Simulation summary

formula  symmetry  method  result
MoSnHfO6  P42nm  r2SCAN shifted to the HSE06 gap  refractive index at 589 nm (E ⊥ c) 1.87; n (E ∥ c, λ = 589 nm) 1.13
In9YCa2  P4/mmm  DFT (r2SCAN)  L* (CIELAB colour) 92; colour parameter a* 0.00; CIELAB yellow-blue coordinate b* 2; C*_ab 2
HfSe3O9  Cc  r2SCAN shifted to the HSE06 gap  refractive index at 589 nm for light polarized nearly perpendicular to the ab plane 1.82; n (λ = 589 nm, E at 4° to a) 1.84; n_b(589 nm) 1.86
ZrPtSr2O6  Fm-3m  DFT (r2SCAN)  minimum Pt–O interatomic distance 1.99 Å; minimum Zr–O interatomic distance 2.05 Å; minimum Sr–O interatomic distance 2.86 Å
AsSe2  P21  r2SCAN+rVV10  mean net atomic charge of As from Bader analysis 0.57 e; mean net atomic charge of Se from Bader analysis -0.28 e
Tl4Hg3O2  C2/m  r2SCAN+rVV10  ε_1 at 633 nm 6.9; imaginary part of the relative permittivity at 633 nm 18
Hf2TaVGe2  Immm  DFT (r2SCAN)  minimum V–Ge interatomic distance 2.65 Å; minimum Ta–V interatomic distance 2.67 Å; minimum Hf–Ge interatomic distance 2.75 Å
Sn4PSe3  P2/c  r2SCAN+rVV10  mean atoms-in-molecules (AIM) basin volume for Sn 22.4 Å^3; mean atoms-in-molecules (AIM) basin volume for P 25.4 Å^3; mean atoms-in-molecules (AIM) basin volume for Se 28.8 Å^3